DFT results

1. amorphous HfO$_2$ with 6.7×10¹⁴ F atoms/cm², ligand transfer F* + GaCl3 → Cl* + GaFCl2, which hands Cl to a top Hf atom (originally bonded to 5 F and 1 O), cell area 1.19 nm²: ωB97M-V//r2SCAN+rVV10 (remark: r2SCAN+rVV10 missed its lab check on barriers; a higher saddle may lie on the way; a lower path may exist; one patch of a glass that a learned potential made; the barrier may be largely the molecule's release from another site; the surface is metastable, as it has a lower form) activation barrier relative to the adsorbed state 0.66 eV, saddle-point energy relative to the separated reactants -0.92 eV, reverse barrier from the adsorbed products 0.26 eV
2. (0001) Al$_{0.25}$Ga$_{0.75}$N capped with Al$_2$O$_3$, Ga atom (bonded to 3 N at 1.90 to 1.92 Å and 1 F at 1.98 Å; bonded to the added F; 1.2 Å into the Al0.25Ga0.75N from the interface at the Ga face (0001) of Al0.25Ga0.75N) at an O vacancy with added F (charge +1; 0.8 Å into the amorphous Al2O3 from the interface at the Ga face (0001) of Al0.25Ga0.75N) in a stack: HSE06 ΔSCF (remark: atoms' shifts narrowly missed their lab check; one small model of the interface; the glass has partly ordered) ΔE$_B$(Ga 2p) relative to the same atom in the defect-free system 1.09 eV
3. Si, $\mathrm{Cr_{i}}$-$\mathrm{C_{Si}}$ pair, total magnetic moment 5 μB for q = +1 and 4 μB for q = 0, metastable configuration at q = 0: HSE06 (remark: the pair isn't bound at some charges; a lower electronic state isn't ruled out) ΔQ (+1/0) 1.10 amu^½ Å, maximum ionic displacement between the +1 and 0 charge states 0.10 angstrom
4. a-InGaZnO (In:Ga:Zn = 1:3:6), Zn atom (bonded to 4 O at 1.92 to 2.10 Å), defect-free, melt-quenched sample 8: HSE06 on r2SCAN geometries (remark: such values missed their lab check; a learned potential made the glass) ⁶⁷Zn NMR quadrupolar coupling parameter C_Q 20.8 MHz
5. wurtzite GaN (P63mc), Mn on Ga's site next to O on N's site, in its lowest form at each charge: HSE06 (remark: not checked against measurements) defect relaxation volume for q = 0 4.0 Å3, formation energy sensitivity to equibiaxial tensile strain in the (001) plane for the defect with charge 0, ∂E$_{form}$/∂ε -84 meV/%, rate of change of the formation energy with uniaxial-stress tensile strain along [100], q = 0, lowest value over orientations -31 meV/%, strain derivative of the defect formation energy for uniaxial stress along [100] (tensile strain positive), charge state 0, maximum over defect orientations -25 meV/%
6. CdTe, diffusion of interstitial Cu, path: the lowest for long-range travel, charge +1: r2SCAN (remark: a rival form or path lies close; not checked against measurements) minimum eigenvalue of ΔP$_{ij}$ = P$_{ij}$(saddle) − ⟨P$_{ij}$(ground state)⟩, averaged over orientations, P being the elastic dipole tensor (positive for expansion) -1.8 eV, intermediate principal value of the saddle-point elastic dipole tensor relative to the orientation-averaged ground state (positive = expansive) -1.7 eV, largest eigenvalue of ΔP$_{ij}$ = P$_{ij}$(saddle) − ⟨P$_{ij}$(ground state)⟩ averaged over orientations (positive for lattice expansion) 1.5 eV
7. surface step Si$_3$H$_8$* → SiH$_3$SiH$_2$SiH$_2$* + H* on the Ni termination of δ-Ni$_2$Si(100) (cell axes b < a < c) covered beforehand with 2.9 PF$_3$ per nm², A = 1.05 nm²: harmonic transition-state theory on r2SCAN+rVV10//rev-vdW-DF2 (remark: the same calculation in rev-vdW-DF2 missed its lab check on clean surfaces' barriers; the layer rearranges into a higher form than its reference, and a lower one may exist; an adsorbate has partly split; it may split as it lands) log10(k$_1$/s⁻¹), forward step, T = 200 °C 12.8, log10(k$_1$/s⁻¹), forward step, T = 300 °C 12.9, log10(k$_1$/s⁻¹), forward step, T = 400 °C 12.9
8. intermediate of the gas-phase ligand exchange Ni(Me-amd)2 + AlH3 → NiH(Me-amd) + AlH2(Me-amd), singlet, with both the old and the new bonds; Me-amd: N,N'-dimethylacetamidinate: PBE0-D3(BJ)//ωB97X-D3(BJ) (remark: not checked against measurements; spin-contaminated) relative enthalpy at 298 K (vs. separated reactants) -221.2 kJ/mol
9. oxidative attack of H$_2$O$_2$ on the Ge–Si bond of the GeH$_2$F–SiH$_3$ cluster model of SiGe in water, 3 more waters included explicitly, 1 mol dm⁻³ etchant, oxidation proceeds stepwise: ωB97M-V/SMD//B3LYP-D4 (remark: this method missed its lab check; the change with temperature is unreliable; ωB97M-V's barriers for Ge and SiGe are far above those from measured etch rates) ΔG‡ at 80 °C (maximum rise in G from the reactants or any prior minimum) 117.9 kJ/mol, common logarithm of the transition-state theory (TST) rate per bond per second in 1 molar etchant at 80 °C -4.6
10. hydrogen-passivated Ge(100)-2×1 surface with a single H on every dimer atom, In atom (in C2H6In; bonded to 2 C, and to Ge of the surface) of reacted InMe3 (split into C2H6In (on Ge) and CH3 (on Ge)), surface concentration Γ = 0.78 nm⁻²: r2SCAN+rVV10 (remark: other products may be lower) indium–carbon bond length 2.17 angstrom, bond length between adsorbate In and surface Ge 2.63 angstrom, height above the topmost non-hydrogen atom of the adsorbate-free surface 2.7 angstrom
11. bare Al(111), ordered monolayer of the carboxylic acid C12H24O2 (R-COOH → RCOO* + ½ H2, R = undecyl): r2SCAN+rVV10 on rev-vdW-DF2 geometries (remark: this kind of calculation missed its lab check) packing density with the lowest energy per molecule among 3.63, 4.15 and 4.84 4.84 molecules/nm²
12. cation-deficient rocksalt Zn$_{0.67}$Mg$_{0.33}$O with 12.5% In and 6.25% compensating vacancies on the cation sublattice, zero stress, one Zn$_{23}$Mg$_{16}$In$_6$O$_{48}$ special quasirandom structure (SQS): r2SCAN+rVV10 effective coordination number around Zn 5.5, d$_{mean}$(Zn), bond length 2.107 angstrom, effective coordination number around Mg 5.9, d$_{mean}$(Mg), bond length 2.110 angstrom, effective coordination number around In 5.8, d$_{mean}$(In), bond length 2.158 angstrom
13. monoclinic ZrO$_2$ (P2$_1$/c, no. 14), $\mathrm{Se_{O}}$ center, O site in a shell of 3 Zr, mean radius 2.09 Å, charge states +3 and +2 with net moments of 1 μB and 0 μB respectively: HSE06 (remark: it has rearranged away from the named sites; one charge is never the lowest (negative U)) ΔQ (+3/+2) 2.42 amu^½ Å, maximum ionic displacement between the +3 and +2 charge states 0.24 angstrom
14. bare Au(111), reaction NH3 → NH2* + H* (dissociative adsorption), 1.16 nm² cell: transition-state theory on rev-vdW-DF2//r2SCAN+rVV10 (remark: r2SCAN+rVV10 missed its lab check on barriers) log10(rate/s⁻¹) per free site from the gas at 1 Torr, 100 °C -16.4, log10(rate/s⁻¹) per free site from the gas at 1 Torr, 200 °C -12.4, log10(rate/s⁻¹) per free site from the gas at 1 Torr, 300 °C -9.7, log10(rate/s⁻¹) per free site from the gas at 1 Torr, 400 °C -7.8, log10 k$_{ads}$→TS (k in s⁻¹) at 100 °C -13.7, log10 k$_{ads}$→TS (k in s⁻¹) at 200 °C -8.3
15. alpha-Al$_2$O$_3$ (R$\bar{3}$c, no. 167), $\mathrm{Zr_{Al}}$-$\mathrm{Hf_{Al}}$ pair, defect charge +1, electron spin 1/2, point symmetry ~C3: DD-PBE0 on HSE06 geometries net unpaired spin on all aluminum atoms combined 0.02 electrons, net unpaired spin on all hafnium atoms combined 0.24 electrons, net unpaired spin on all oxygen atoms combined 0.29 electrons, net unpaired spin on all zirconium atoms combined 0.45 electrons
16. a-InGaO (In:Ga = 2:1), O atom (bonded to 2 In and 1 Ga; 3.19 Å from the defect) at interstitial H (charge -1; as H on metal; nearest metals In at 1.9 Å, In at 1.9 Å, Ga at 2.6 Å, In at 3.2 Å and Ga at 3.3 Å): LAK on r2SCAN geometries (remark: such values missed their lab check; a learned potential made the glass; usually not the lowest form at this charge; includes a lasting rearrangement of the glass) ¹⁷O QCC (C_Q) 3.38 MHz
17. Zn-Te bond breaking by OH⁻(aq) in ZnTe modeled as a Zn(OH)(H$_2$O)$_2$-TeH cluster, 1 M etchant, +3 explicit H2O, hydrolytic cleavage: ωB97M-V/C-PCM//B3LYP-D4 (remark: this method missed its lab check; the metal has fewer neighbors than in many solids, so may react far more easily than its film; the metal may hold too few waters; ωB97M-V's barriers on metals are below measured ones) ΔG‡ at 25 °C (maximum rise in G from the reactants or any prior minimum) 45.0 kJ/mol, common logarithm of the transition-state theory (TST) rate per bond per second in 1 molar etchant at 25 °C 4.9
18. amorphous In-Ga-Zn oxide (In:Ga:Zn = 2:3:1), Ga atom (bonded to 4 O; 2.47 Å from the defect) at an O vacancy holding two H (charge +2; as one H on metal and a hydroxyl; the missing O was bonded to 1 In and 2 Ga; nearest metals Ga at 1.8 Å, In at 2.2 Å, Ga at 2.5 Å, Ga at 3.4 Å and Ga at 3.8 Å): HSE06 on r2SCAN geometries (remark: such values missed their lab check; a learned potential made the glass) ⁷¹Ga QCC (C_Q) 25.3 MHz
19. Q³ α-cristobalite SiO$_2$(101) surface (4.9 SiOH nm⁻²), band of the symmetric C-H stretch of CH3 bonded to Si (3 modes per cell) at the reacting site before the step O-SiMe3* + MgCp2 → O-Mg(C5H5)* + Si(C5H5)Me3 (earlier: SiMe3(NMe2) binds at O-H and loses NMe2 as HNMe2), simulation cell of 1.6 nm²: rev-vdW-DF2 (remark: not checked against measurements) IR intensity per cell with the field normal to the surface 2.5 km/mol
20. InGaZnO$_4$ (amorphous, quench rate = 270 K/ps), O atom (bonded to 2 In, 1 Ga and 1 Zn; 2.87 Å from the defect) at an O vacancy with one H 2.3 Å away (charge -1; as H on metal; the missing O was bonded to 2 In and 2 Zn; the metals nearest to the vacant site are Zn at 1.6 Å, In at 1.8 Å, Zn at 1.9 Å, In at 2.3 Å and Ga at 3.4 Å): r2SCAN (remark: such values missed their lab check; a learned potential made the glass; it may ionize in a larger cell; metals trap two of the electrons, and in HSE06 such forms are almost never as stable as charge +1) ¹⁷O QCC (C_Q) -1.62 MHz, quadrupolar asymmetry parameter η$_Q$ 0.71
21. tetragonal SrTiO3 (I4/mcm), Cr on Ti's site, charge +1, spin 1/2, about C1 symmetry, nucleus: Sr with 12 O at 2.65 to 2.95 Å, 3.31 Å from the atom with the most spin: PBEsol on HSE06 geometries (remark: some of the distortion may be the host's own) ⁸⁷Sr quadrupolar coupling constant C$_Q$ 7.20 MHz, net spin within the atom's Voronoi cell 0.002 electrons
22. Si$_3$H$_8$* → SiH$_3$SiH$_2$SiH$_2$* + H* step on Si-terminated t-WSi$_2$(112) at a N(CH$_3$)$_2$ precoverage of 4.0 nm⁻², A = 1.24 nm²: optB88-vdW//rev-vdW-DF2 (remark: the same calculation in rev-vdW-DF2 missed its lab check on clean surfaces' barriers) activation energy (E$_a$) relative to the adsorbed reactant state 0.81 eV, reverse activation energy relative to the separately adsorbed products 1.40 eV, transition-state level on the energy profile, with the gas-phase reactant as zero 0.21 eV, difference in gas-referenced transition-state energy between the covered and clean surfaces (covered − clean) 0.49 eV
23. luzonite Ga3AlAs4 (P-43m), interstitial Ru, an ordered alloy: DD-RSH-CAM (remark: a lower state may be missing; a charge may not be stable; this method missed its lab check) maximum stable charge state 2 e
24. ordered Hf$_{0.5}$Zr$_{0.5}$O$_2$ (Pc, no. 7), $\mathrm{Sc_{Hf}}$-$\mathrm{C_{O}}$ pair, polar orthorhombic phase, Hf and Zr in alternate (001) planes, charge +2, spin 1/2, on the O site with 1 Hf and 2 Zr at a mean 2.11 Å, about C1 symmetry, nucleus: O with 1 C at 1.41 Å, 2 Zr at 2.19 to 2.35 Å and 1 Hf at 2.25 Å, 1.41 Å from the atom with the most spin: HSE06 p-orbital spin population in the atom's PAW sphere 0.038 electrons
25. O-deficient Si-doped monoclinic Hf$_{0.5}$Zr$_{0.5}$O$_2$ (P21/c), 3.12% of cations replaced by Si and 3.12% of O sites vacant without charge compensation, zero stress, one Zr$_{16}$Hf$_{15}$SiO$_{62}$ special quasirandom structure (SQS): HSE06 on r2SCAN+rVV10 geometries (remark: not checked against measurements) calculated band gap E$_g$ (counting any defect levels) 1.47 eV
26. the product complex of the gas-phase protolysis Ru(CH2CHCH2)2(cod) + HCl → Ru(CH2CHCH2)(cod)Cl + CH3CHCH2, singlet; cod: 1,5-cyclooctadiene: PBE0-D3(BJ)//ωB97X-D3(BJ) (remark: not checked against measurements) relative enthalpy at 298 K (vs. separated reactants) -67.2 kJ/mol
27. a-InGaO (In:Ga = 1:2), In atom (bonded to 5 O and 1 H; to 5 O without the defect; 1.86 Å from the defect) at interstitial H (charge -1; as H on metal; nearest metals In at 1.8 Å, In at 1.9 Å, Ga at 2.6 Å, Ga at 3.0 Å and Ga at 3.1 Å): r2SCAN (remark: such values missed their lab check, which had only other elements; a learned potential made the glass; usually not the lowest form at this charge; includes a lasting rearrangement of the glass) ¹¹⁵In NQCC (C_Q) 223 MHz, quadrupolar asymmetry parameter η$_Q$ 0.68
28. the reaction Si3H8* → SiH3SiHSiH3* + H* on Ni/Si-terminated NiSi(111) precovered with 1.7 CH2CHCH2 per nm², 1.16 nm² cell: harmonic transition-state theory on optB88-vdW//rev-vdW-DF2 (remark: the same calculation in rev-vdW-DF2 missed its lab check on clean surfaces' barriers; getting through the layer probably has a higher barrier) log10(k$_1$/s⁻¹), forward step, T = 200 °C 9.4, log10(k$_1$/s⁻¹), forward step, T = 300 °C 9.8, log10(k$_1$/s⁻¹), forward step, T = 400 °C 10.1, log10 of the reverse rate constant in s⁻¹ at 300 °C, per site at unit coverages -0.5, log10(s$_r$) at 300 °C, with s$_r$ the reactive sticking coefficient without blocking by the layer -0.5
29. WN (Pm$\bar{3}$m, no. 221), $\mathrm{Y_{i}}$ center: optB86b-vdW on r2SCAN geometries (remark: not checked against measurements) Y defect formation energy (reference: elemental bulk Y) 0.06 eV
30. saddle point for N migration into the Al-terminated (110) surface of Al$_3$Ta, most weakly bound N adatom at a coverage of 4.3 atoms/nm² (3 per cell), the rest remaining adsorbed, between its most stable surface site and its most stable subsurface site within 2.15 Å of the surface: rev-vdW-DF2 N height above the topmost atoms of the clean surface 0.04 angstrom, shortest d(N–Al) 1.88 angstrom, shortest d(N–Ta) 1.99 angstrom, distance between N and its nearest N neighbour in the adsorbed layer 2.89 angstrom, Bader charge of the nitrogen atom -1.95 e
31. the reactant complex of the gas-phase ligand exchange SnH2(CH3)2 + AlH3 → SnH3(CH3) + AlH2(CH3), singlet: PBE0-D3(BJ)//ωB97X-D3(BJ) (remark: not checked against measurements) relative enthalpy at 298 K (vs. separated reactants) -48.9 kJ/mol
32. Ni$_3$Al (Pm$\bar{3}$m, no. 221), P bound to the Ni vacancy: r2SCAN (remark: not checked against measurements; run without spin, though r2SCAN would give the crystal moments) log₁₀ c$_v$ for 50% P trapping at 100 °C (c$_v$ in vacancies per host atom) -44.9, log₁₀ c$_v$ for 50% P trapping at 400 °C (c$_v$ in vacancies per host atom) -25.5, log₁₀ c$_v$ for 50% P trapping at 800 °C (c$_v$ in vacancies per host atom) -16.6